At the r²SCAN level, Ba4Ta2O9 (space group P321) (temperature: 300) shows a lattice thermal conductivity in its best direction at 300 K by the Boltzmann equation in r2SCAN of 1.49 W/(m K), a mean lattice thermal conductivity with one isotope of each element at 300 K by the Boltzmann equation in r2SCAN of 1.41 W/(m K), a share of the heat-carrying phonons' scattering that is by four-phonon collisions at 300 K by the Boltzmann equation in r2SCAN of 10.5 %, a free path beyond which half of the heat is carried at 300 K by the Boltzmann equation in r2SCAN of 25.6 nm, a lattice thermal conductivity along a at 300 K by the Boltzmann equation in r2SCAN of 1.36 W/(m K) and a lattice thermal conductivity along b at 300 K by the Boltzmann equation in r2SCAN of 1.36 W/(m K).